1. CaMg2Sb2 [P-3m1], (10-10) biaxial strain, ε = -1.2%: PBE0@PBE theoretical minimum direct band gap 2.522 eV
2. cadmoselite (cadmium(II) selenide): PBEsol theoretical minimum direct band gap 0.483 eV; vs experimental value: band gap = 1.7 eV (hexagonal)
3. tungsten(IV) selenide (WSe2), 2D slab: HSE06@PBE theoretical minimum direct band gap 2.020 eV
4. Sc2AlN3 [Immm], +3% equibiaxial strain in (001), other strain components zero: r2SCANh theoretical minimum direct band gap 2.848 eV
5. B1 sodium fluoride: HSE06 theoretical minimum direct band gap 8.682 eV; vs experimental value: band gap = 11.5 eV
6. InGa2P3 [P3m1], in the unit cell of InGa2As3: PBE0 theoretical minimum direct band gap 1.489 eV
7. AgBiO2 [Pmc21], +2% biaxial strain in the (001) plane: r2SCAN+D3(BJ) theoretical minimum direct band gap 1.197 eV
8. Al2PSb [R3m], (0001) biaxial strain, ε = -0.8%: revPBE theoretical minimum direct band gap 0.527 eV